Calculated properties

4H-SnS2 by r2SCAN -> threshold energy for strong absorption (10 per micrometer) 3.111 eV, reflectance (589 nm) 23.96 %, optical constant n at 589 nm 2.918, k (589 nm) 0.012, optical constant n at 193 nm 2.589, k (193 nm) 2.241; vs measured: SnS2 (P-3m1): refractive index = 2.85 (in the basal plane)